1. orthorhombic palladium monosilicide (PdSi) in Pnma, freestanding 1.12 nm thick membrane with (100) surface orientation, made, [010] transport at 300 K, 16 atomic layers, two Si-terminated surfaces with an as-cut outer Si–Pd interlayer distance of 0.97 Å: PBEsol on rescaled r²SCAN geometries (remark: not checked against measurements) ballistic conductance per unit width for a Fermi level shift of -0.2 eV 6.89 G₀/nm, ballistic conductance per unit width for a Fermi level shift of -0.1 eV 6.51 G₀/nm, ballistic conductance per unit width for a Fermi level shift of +0.1 eV 5.80 G₀/nm, ballistic conductance per unit width for a Fermi level shift of +0.2 eV 5.35 G₀/nm
2. 4H-carborundum, pair made of a substitutional Ga impurity at the Si site and a substitutional P impurity at the C site, lowest-energy configuration for each charge state: HSE06 (remark: not checked against measurements) relaxation volume in charge state 0 15.5 Å³, dE_f/dε for biaxial strain in the (001) plane, tension positive, q = 0 -397 meV/%, strain derivative of the defect formation energy for uniaxial stress along [100] (tensile strain positive), charge state 0, minimum over defect orientations -170 meV/%, strain sensitivity of the defect formation energy under [100] uniaxial tensile stress, signed maximum over orientations (q = 0) -151 meV/%
3. clean Pt(111), C atom (in CH3; bonded to 3 H, and to Pt of the surface; one of 2 alike) of reacted GaMe3 (split into CH3Ga (on Pt) and 2 × CH3 (on Pt)), surface coverage 0.94 nm⁻²: r²SCAN ΔSCF on r²SCAN+rVV10 geometries (remark: not checked against measurements; other products may be lower) ΔBE(C 1s) vs. C bonded to 3 H and Ga in GaMe3(g) (adsorbate-free surface work function added) -0.82 eV, initial-state part of the C 1s shift (relative to C bonded to 3 H and Ga in gaseous GaMe3, after adding the adsorbate-free surface's work function) 2.01 eV, final-state (screening) part of the C 1s shift (relative to C bonded to 3 H and Ga in gaseous GaMe3, after adding the adsorbate-free surface's work function) -2.83 eV
4. Cl abstraction from adsorbed Al(N(CH3)2)2Cl, yielding Al(N(CH3)2)2* + Cl*, on the Al/Cu-terminated (001) face of η2-CuAl (axes b < c < a): rev-vdW-DF2 Al–Cl distance in the transition state, breaking bond 2.95 Å, magnitude of the imaginary vibrational wavenumber at the saddle point, slab kept rigid 83 cm-1, total net Bader charge of the adsorbed species in the TS geometry -0.64 e, ZPE(TS) − ZPE(reactant state) -0.04 eV
5. uncoated rutile-phase GeO2(110), ordered monolayer of the amine C12H27N (R-NH2 → RNH2*, R = dodecyl), areal density 3.74 nm⁻², 2-molecule supercell: r²SCAN+rVV10 on rev-vdW-DF2 geometries (remark: this kind of calculation missed its lab check; sensitive to the slab's thickness; such changes were mostly too negative) work function change upon coating (vacuum level shift, no band bending) -3.31 eV
6. polar orthorhombic (Pca21) ZrO2 with Zn on 3.12% of the cation sites and compensating vacancies on 1.56% of the O sites, (111) film at -2% biaxial strain, one quasi-random Zr31ZnO63 cell, uniform polarization reversal with the polar and spacer layers swapping roles: LDA (remark: not checked against measurements) transition-state energy for polarization switching, relative to the initial polar state 37.7 meV per formula unit, total energy change on polarization reversal with the dopant configuration frozen 29.3 meV per formula unit, ferroelectric polarization Ps along c, half of the total reversal 2P_s 55.1 μC/cm2
7. tetragonal hafnium(IV) silicate (HfSiO4) in I4_1/amd, substitutional Ni impurity at the Hf site, charge -1, spin 3/2, about Cs symmetry, nucleus: O with 1 Si at 1.63 Å, 1 Ni at 2.10 Å and 1 Hf at 2.21 Å, 2.1 Å from the atom with the most spin, mean of 2 alike: HSE06 (remark: the sign means little, as η is near 1) ¹⁷O CQ -4.16 MHz, asymmetry parameter η 0.99
8. clean (110) surface of InAs, surface In atom (bonded to 3 As, and to Cl of the adsorbate; 0.3 Å below the adsorbate-free surface's top heavy atom) beside the adsorbed product of the step TiCl4 → TiCl3* + Cl*, surface coverage 0.64 nm⁻²: HSE06 ΔSCF on r²SCAN+rVV10 geometries (remark: its lab check passed, but had no case like this; its calibration, in a metal, may not carry over; the product may have lower forms) BE(In 3d5/2) relative to E_vac of the surface prior to adsorption (single-line experimental calibration) 449.10 eV
9. α-cristobalite SiO2(101) surface with 4.9 single silanols/nm², etch step (*O)HfF3 + H2O(g) → *OH + HfF3(OH)(g) (H2O breaking the last Hf-O back bond; once the site has reacted with 2 HF; Hf in place of the reacting Si atom; the site also has a dative bond to *OH), in-plane cell area of 1.63 nm²: HSE06-D3(BJ)//r²SCAN+rVV10 (remark: not checked against measurements; the reference surface relaxed to a lower form) pre-reaction adsorption energy (negative = favorable) -0.76 eV, ΔE_rxn with reactants and products at infinite separation 1.43 eV, reaction energy from separated reactants to separated products at the most favorable site found 1.32 eV
10. Si(100)-(2×1):H (one H per dimer atom), reaction Si-H* + Zr(NEtMe)4 → Si-NEtMe* + ZrH(NEtMe)3 (ligand's swap with surface hydrogen), simulation cell of area 1.18 nm²: r²SCAN+rVV10 (remark: crowded by its periodic images; its k-points omit Γ, so the gap may be too wide; the saddle covers only part of the step) computed HOMO–LUMO gap of the thin slab at the TS (including surface states) 1.52 eV
11. corundum (aluminum(III) oxide), pair made of a substitutional Cl impurity at the O site and a substitutional Ga impurity at the Al site, charge +2, spin 1/2, about C1 symmetry, nucleus: Cl with 3 Al at 2.14 to 2.27 Å and 1 Ga at 2.33 Å, part of the defect, 2.76 Å from the atom with the most spin: HSE06 (remark: the isotropic part lacks core polarization; in a test radical the isotropic part was over 25% off the all-electron value) isotropic part of the ³⁵Cl hyperfine interaction -0.31 MHz, b(³⁵Cl) (with A∥ = a + 2b) 1.79 MHz
12. hydroxylated β-Ga2O3(010) surface with 5.8 terminal and 5.8 bridging OH groups per nm², surface O atom (bonded to 2 Ga, and to Sn of the adsorbate; 1.7 Å below the adsorbate-free surface's top heavy atom; one of 2 alike) beside the adsorbed product of the step O-H* + O-Sn(NMe2)3* → (O)2Sn(NMe2)2* + HNMe2 (earlier: Sn(NMe2)4 binds at O-H and loses NMe2 as HNMe2), surface coverage 0.73 nm⁻²: PBEsol ΔSCF on r²SCAN+rVV10 geometries (remark: its lab check passed, but had no case like this; the product may have lower forms) BE(O 1s) relative to E_vac of the surface prior to adsorption (single-line experimental calibration) 535.41 eV, O 1s relative binding energy (substrate line set to zero) -0.36 eV
13. wurtzite AlN in P63mc, Ga on Al's site next to Y on Al's site, charge +1, spin 1/2, about C1 symmetry, nucleus: Al with 4 N at 1.85 to 1.95 Å, 1.95 Å from the atom with the most spin: HSE06 (remark: the isotropic part lacks core polarization) isotropic hyperfine parameter a for ²⁷Al -20.9 MHz, ²⁷Al dipolar hyperfine coupling b (A∥ = a_iso + 2b) 0.91 MHz
14. amorphous silicon nitride with excess silicon and 13 at.% incorporated H (SiN:H, simulated as Si52N56H16), reaction Si-H + NH3 → Si-NH2 + H2 of one molecule with one Si-H bond, single site chosen for low TS energy, bond length: 1.48 Å, attacked Si coordination: 1 H + 3 N, leaving H coordination: 1 Si: PBE0-D3(BJ) on r²SCAN+rVV10 geometries (remark: barely checked against measurements; the glass is a bond-switching model; other bonds change too; probably about 0.2 eV too low, to judge by coupled cluster on molecules; a higher saddle may lie on the way) energy of the transition state with respect to the separated reactants (free molecule and glass) 0.77 eV
15. C substituting for O near the a-HfO2/a-In3GaZn2O8 interface, distance from interface 1 into the amorphous In3GaZn2O8: 2.5 Å: r2SCAN (remark: one site in one model; one charge is only metastable; includes a wider rearrangement of the stack; its depth differs with its charge; the same calculation in HSE06 missed its lab check) (+4/+3) charge transition level above the a-In3GaZn2O8 VBM 2.44 eV, (+2/+1) charge transition level above the a-In3GaZn2O8 VBM 2.63 eV
16. zircon-type ZrSiO4, pair made of a substitutional S impurity at the O site and a missing O atom, ground-state configuration along the migration path: r2SCAN (remark: not checked against measurements) lowest principal value of the defect elastic dipole, q = +2, Fermi energy at the valence-band maximum (expansion positive) 3.0 eV, intermediate principal value of the elastic dipole tensor (positive = expansive) for charge state +2, Fermi level at the VBM 12.9 eV, most positive principal value of the elastic dipole tensor for charge state +2, Fermi level pinned at the VBM (positive for an expansive defect) 21.4 eV